{"formula": "molybdenum disilicide (MoSi2)", "sg": "#139", "case": "potassium replacing molybdenum (K_{Mo}), rich limits set by the pure elements or spontaneous vacancies, ignoring other compounds", "xc": "DFT (r2SCAN)", "remark": "not checked against measurements; may not be converged with the cell's size", "heat of solution of bulk potassium at the Mo-rich limit [eV]": 9.06, "heat of solution of bulk potassium at the Si-rich limit [eV]": 7.65}
{"formula": "ScAl", "sg": "#221", "case": "ruthenium diffusion via vacancies, on Al's site, paired with a vacancy of Al", "xc": "RPBE on r2SCAN geometries", "remark": "the same calculation in r2SCAN missed its lab check; the whole cell distorts, so it may depend on the cell's size; an upper bound", "activation energy of diffusion at a fixed vacancy concentration [eV]": 2.42}
{"formula": "adsorbate-free Rh (111) facet", "case": "I atom (bonded to 3 Rh of the surface) of reacted HI (split into I (on Rh) and H (on Rh)), coverage 1.01 per nm²", "xc": "PBEsol ΔSCF on r2SCAN+rVV10 geometries", "remark": "not checked against measurements; other products may be lower", "I 3d5/2 BE shift (after adding the work function of the surface without adsorbates, reference: I attached to H in HI vapor) [eV]": -2.49}
{"formula": "H at an interstitial site near the interface between the MoS2 monolayer and its amorphous Al2O3 overlayer", "case": "0.4 Å into the monolayer MoS2 from interface 2, bonded to 1 S at charge +1, bonded to 1 S at charge -1", "xc": "HISS", "remark": "one site in one model; shallow levels aren't counted", "charge state of lowest formation energy for E_F at the MoS2 monolayer VBM [e]": 1, "equilibrium charge state (E_F at the 1L-MoS2 CBM) [e]": -1}
{"formula": "organosilica glass (SiCOH) with equimolar CH3 and Si (model composition Si22C22O33H66)", "case": "reaction Si-O + H2S → Si-SH + H-O of one molecule with one Si-O bond, at one 1.62 Å bond picked as typical, with the attacked Si bonded to 3 O and 1 C, and the leaving O to 2 Si at an angle of 148° to the bond", "xc": "transition-state theory on r2SCAN+rVV10", "remark": "not checked against measurements; the glass is a bond-switching model; rough, as the saddle's unstable mode wasn't resolved; no tunnelling or back reaction", "log10(A/s⁻¹) at 25 °C (ZPE term included in A)": 11.0, "log10 of the rate constant in s⁻¹ from the pre-reaction complex at 400 °C": -4.4, "log10 of the rate in s⁻¹, normalized per bond, at the equilibrium gas loading for 1 bar and 400 °C": -8.7, "log10(A/s⁻¹) at 400 °C (ZPE term included in A)": 11.4, "log10 of the rate constant in s⁻¹ from the pre-reaction complex at 900 °C": 2.4, "log10 of the rate in s⁻¹, normalized per bond, at the equilibrium gas loading for 1 bar and 900 °C": -2.7}
{"formula": "amino-functionalized (001) facet of monoclinic-phase HfO2, carrying 3.8 NH2 bridges and 3.8 OH bridges per nm²", "case": "F atom (in F5W; bonded to W; accepting an H bond from N, accepting an H bond from O; one of 4 alike) of reacted WF6 (split into F5H2NW (with NH2 from the slab, on Hf and O) and F (on Hf)), coverage 0.95 per nm²", "xc": "PBEsol ΔSCF on r2SCAN+rVV10 geometries", "remark": "its lab check passed, but had no case like this; the surface is metastable, as it has a lower form; other products may be lower", "F 1s binding energy (referenced to the vacuum level of the adsorbate-free surface, calibrated to one measured line) [eV]": 689.74}
{"formula": "antipolar o-ZrO2 (Pbca) with 12.5% Gd cation substitution compensated by 3.12% vacancies on the O sublattice", "case": "clamped to the polar phase's (001) plane at 0% biaxial strain, in its own lowest orientation, one quasi-random Zr28Gd4O62 cell", "xc": "r2SCAN+rVV10", "remark": "not checked against measurements", "shortest axis of the pseudocubic unit cell [Å]": 5.110, "length of the middle pseudocubic axis [Å]": 5.144, "longest pseudocubic lattice parameter [Å]": 5.293}
{"formula": "diamond(111), with one H on each top C atom, after adsorbing 13.7 H per nm²", "case": "removal of one surface atom as CH4(g), 0.88 nm² cell", "xc": "r2SCAN+rVV10", "remark": "not checked against measurements; a rebuilt layer, which a real surface needn't reach; an upper bound", "energy cost of removal at the easiest site found, with any ligands abstracted from the surface [eV]": 4.08}
{"formula": "monoclinic zirconia", "sg": "#14", "case": "lanthanum-chlorine pair (La_{Zr}–Cl_{O}), charge +1, spin 1/2, on the O site with 3 Zr at a mean 2.09 Å, about C1 symmetry, nucleus: Zr with 7 O at 2.06 to 2.26 Å, 2.26 Å from the atom with the most spin", "xc": "hybrid DFT (HSE06)", "remark": "this charge is never the stable one", "⁹¹Zr nuclear quadrupole coupling constant (NQCC) [MHz]": -32.4, "electric field gradient asymmetry parameter": 0.33, "local spin population from Voronoi analysis [electrons]": -0.007, "site-projected net spin of s character (PAW sphere) [electrons]": -0.002, "local p-channel spin population (PAW-sphere projection) [electrons]": -0.001, "d-projected spin magnetization within the atom's PAW sphere [electrons]": -0.005}
{"formula": "amorphous InGaZnO_x (In/Ga/Zn molar ratio 2/1/1)", "case": "In atom (bonded to 5 O; 3.52 Å from the defect) at an O vacancy holding one H (charge -1; as H on metal; the missing O was bonded to 3 In and 1 Zn; nearest metals Zn at 1.7 Å, In at 1.9 Å, In at 2.0 Å, In at 2.4 Å and Ga at 3.7 Å)", "xc": "LAK on r2SCAN geometries", "remark": "such values missed their lab check, which had only other elements; a learned potential made the glass; it may ionize in a larger cell; metals trap two of the electrons, and in HSE06 such forms are almost never as stable as charge +1; the sign means little, as η is near 1", "¹¹⁵In quadrupole coupling C_Q (eQV_zz/h) [MHz]": 132}
{"formula": "W", "sg": "Im-3m", "case": "ordered alloy with Y on 1 of 16 W sites, neutral W15Y cell of symmetry Pm-3m, in tension along [100], other stresses relaxed", "xc": "DFT (r2SCAN)", "stored elastic energy at 1% elongation [meV atom⁻¹]": 1.9, "stored elastic energy at 2.5% elongation [meV atom⁻¹]": 11.5, "stored elastic energy at 5% elongation [meV atom⁻¹]": 43.4, "stored elastic energy at 7.5% elongation [meV atom⁻¹]": 90.9, "stored elastic energy at 10% elongation [meV atom⁻¹]": 148.3, "stored elastic energy at 12.5% elongation [meV atom⁻¹]": 211.9}
{"formula": "phosphorus (P)", "sg": "#64", "case": "black-phosphorus-type structure, axes a < c < b, in tension along [100], other stresses relaxed", "xc": "HSE06 on r2SCAN+rVV10 geometries", "remark": "past the first instability in r2SCAN+rVV10; on a coarse k-mesh that may miss the band edges", "band gap at the r2SCAN+rVV10 ideal strength [eV]": 0.00}